r2SCAN meta-GGA gives Ir3O5 in Pmma a density of 12.20 g/cm³, an energy above competing phases of 80 meV/atom, a cohesive energy of 5.26 eV/atom and a states at Fermi level of 0.55 per eV per atom. r2SCAN meta-GGA predicts that AgNaSiF6 in P21/c has a density of 3.91 g/cm³, an energy above competing phases of 7 meV/atom and a cohesive energy of 4.44 eV/atom. r2SCAN meta-GGA gives Zn3Co2Ca in P6/mmm a density of 6.11 g/cm³, an energy above competing phases of 131 meV/atom, a cohesive energy of 2.72 eV/atom and a states at Fermi level of 0.35 per eV per atom. r2SCAN meta-GGA predicts that SnIrCo2 in R-3m has a density of 11.72 g/cm³, an energy above competing phases of 50 meV/atom, a cohesive energy of 5.04 eV/atom and a states at Fermi level of 0.68 per eV per atom. r2SCAN meta-GGA predicts that Sn2Sr5Ge in I4/m has a density of 4.37 g/cm³, an energy above competing phases of 62 meV/atom, a cohesive energy of 3.11 eV/atom and a states at Fermi level of 0.50 per eV per atom. r2SCAN meta-GGA predicts that TiCrSrO6 in I4/mmm has a density of 4.36 g/cm³, an energy above competing phases of 321 meV/atom, a cohesive energy of 5.49 eV/atom and a states at Fermi level of 0.18 per eV per atom. Experimentally, BiNbO4 (phase not stated) has a density of 7.297 g/cm³ (from XRD lattice parameters). SCAN predicts that bismuth niobate (BiNbO4) in P21 has a density of 5.41 g/cm³. r2SCAN meta-GGA predicts that SnCuV2 in C2/m has a density of 7.67 g/cm³, an energy above competing phases of 59 meV/atom, a cohesive energy of 4.19 eV/atom and a states at Fermi level of 0.05 per eV per atom.